{"compound": "BaWF₇", "space_group": "P2₁/c, no. 14", "method": "HSE", "sizes of the largest moments within atomic spheres (W) [μB]": 0.43}
{"compound": "CaZnV2O6", "space_group": "P-1", "method": "HSE", "sizes of the largest moments within atomic spheres (V) [μB]": 0.74}
{"compound": "CsMnPuI₆", "space_group": "P312, no. 149", "method": "HSE", "sizes of the largest moments within atomic spheres (Pu) [μB]": 4.90, "sizes of the largest moments within atomic spheres (Mn) [μB]": 4.63}
{"compound": "KFeB₄O₆F₃", "space_group": "P2₁/c, no. 14", "method": "HSE", "sizes of the largest moments within atomic spheres (Fe) [μB]": 3.51}
{"compound": "C₁₀H₁₄CuN₂O₆Se", "space_group": "P1̄, no. 2", "method": "HSE", "sizes of the largest moments within atomic spheres (Cu) [μB]": 0.74}
{"compound": "C2H7Cl2MnNO2", "space_group": "C2/c", "method": "HSE", "sizes of the largest moments within atomic spheres (Mn) [μB]": 4.22}
{"compound": "SrBi₇Ti₆O₂₄", "space_group": "P1, no. 1", "method": "HSE", "sizes of the largest moments within atomic spheres (O) [μB]": 0.24}
{"compound": "Sr₂CeTi₂O₇", "space_group": "I4/mmm, no. 139", "method": "HSE", "sizes of the largest moments within atomic spheres (Ce) [μB]": 0.97, "sizes of the largest moments within atomic spheres (Ti) [μB]": 0.29}